Calculated properties

OFR2 predicts that NaLiO2 in P-6m2 has a volume of 10.8 Å³/atom.

r2SCAN+SOC gives Mg3Zn2Sn in P4/mmm an enthalpy of formation of -0.06 eV per atom.

r2SCAN+D3(BJ) gives Al2Se5 in C2/m (-3% uniaxial strain along [010]) a maximum first-shell Se–neighbour separation r_max of 2.653 Å and a mean transverse normal strain of 0.760 %.

SCAN predicts that V2Nb2CN3 in Pmm2 (remark: doubtful: it includes the strain energy of another functional's geometry) has an enthalpy of formation of -1.03 eV per atom.

PBEsol predicts that AuLiCuPSe4 in I-4 (+1.5% uniaxial deformation along [001]) has a volume of 21.8 Å³/atom.

EV93 gives CsHI2 in I4/mcm a mean high-frequency relative permittivity of 3.068, a static refractive index n(0) averaged over directions of 1.752 and a signed birefringence (nε − nω) of -0.229.

HSE06 gives PtAg3Zn4 in P4/mmm an electronic DOS in a window of about ±0.2 eV centered on the Fermi energy of 0.230 states/eV per atom.

BLYP predicts that Li2GeSe3 in Imm2 has a lowest zone-center optical phonon frequency (negative if imaginary) of 57.27 cm⁻¹.